| Formula | Space group | Theory | Bader volume averaged over Ta sites [Å³] | Bader volume averaged over V sites [Å³] | Bader volume averaged over Mo sites [Å³] |
|---|---|---|---|---|---|
| tetragonal TaV5Mo4 | P4/mmm, tetragonal | DFT-r2SCAN | 18.4 | 11.1 | 17.9 |